{"formula": "Zn solute at the Σ5(210)[001] STGB in bcc W", "case": "one solute atom per 0.90 nm²", "xc": "r2SCAN", "remark": "this method missed its lab check", "segregation energy from a substitutional site in bulk W (negative if bound) (most stable site) [eV]": -1.27}